First-principles data

* HfO2 (space group Pca21), defect pair of the hydrogen interstitial and a strontium dopant on a hafnium site, charge -3, C1 symmetry, local vibrational mode: the 3rd highest of 3: RPBE at r2SCAN's lattice ν_harm 1108 1/cm
* amorphous In-Ga-Zn oxide (In:Ga:Zn = 2:1:1), Ga atom (neighbours O at 1.81, 1.85, 1.87 and 1.91 Å; nearest metal In at 3.02 Å), defect-free, quenched sample 8: r2SCAN ΔSCF (remark: not checked against measurements; a learned potential made the glass) Ga 2p XPS binding energy shift vs. the mean over Ga atoms in the defect-free film 0.10 eV
* bare Co(0001), C atom (bonded to O and W, and to 2 Co of the surface; one of 3 alike) of intact adsorbed W(CO)6, coverage 1.19 per nm²: r2SCAN+rVV10 (remark: at best metastable, as a reacted form is lower) interatomic distance between bonded C and O atoms 1.20 Å, interatomic distance between bonded C and W atoms 2.27 Å, shortest C–Co bond length to the surface 1.83 Å, largest C(adsorbate)–Co(surface) bond distance 2.31 Å, vertical distance above the highest heavy atom of the adsorbate-free surface 1.7 Å
* amorphous oxide of In and Ga in the atomic ratio 1:2, O atom (neighbours Ga at 1.87 Å (which has 4 O), Ga at 1.88 Å (4 O), Ga at 1.91 Å (4 O)), sample 5, generated by quenching, no defect introduced, smeared by 1 eV, energy axis anchored to the peak position measured for ZnO: r2SCAN with half a core hole (remark: not checked against measurements; a learned potential made the glass) O K-edge absorption cross section at the 1st of 3 peaks 1.13 Mb, maximum cross-section σ_max of O K-edge absorption peak 2 of 3 1.25 Mb, O K-edge NEXAFS cross section at the 3rd of 3 maxima 1.21 Mb
* RP-phase Sr4Ti3O10 with 2 Ca_Sr per 2 f.u., lowest arrangement found, stress-free, space group Pc: DD-PBE0 on r2SCAN+rVV10 geometries (remark: not checked against measurements; the Ruddlesden-Popper cell can't hold tilts that may lower it) calculated band gap Eg 3.51 eV
* reaction HI* → H* + I* on Ir(111) precovered with 1.9 (MeCp) per nm², cell cross-section 1.61 nm^2: rev-vdW-DF2 (remark: not checked against measurements) reaction energy relative to isolated adsorbed species, without coadsorbate interactions -1.74 eV
* Pt(111) clean surface, reaction MoF6 → MoF5* + F* (dissociative adsorption), periodic surface cell, 1.07 nm²: RPBE//r2SCAN+rVV10 (remark: not checked against measurements; a structure isn't fully relaxed; its electronic state is in doubt) adsorption energy prior to reaction, negative for binding 0.34 eV
* borosilicate glass (BSG) with 4 B atoms per 15 Si atoms (Si30B8O72 cell), one He atom: transition-state theory on r2SCAN+rVV10 (remark: not checked against measurements; the glass is a bond-switching model; uncertain by an order of magnitude or more; a real film may be far more permeable) 5-cell median of log₁₀ permeability at 25 °C in the dilute limit, with permeability in mol·m/(m²·s·Pa) -16.7, 5-cell median of log₁₀ permeability at 200 °C in the dilute limit, with permeability in mol·m/(m²·s·Pa) -15.3, 5-cell median of log₁₀ permeability at 400 °C in the dilute limit, with permeability in mol·m/(m²·s·Pa) -14.6, 5-cell median of log₁₀ permeability at 900 °C in the dilute limit, with permeability in mol·m/(m²·s·Pa) -13.8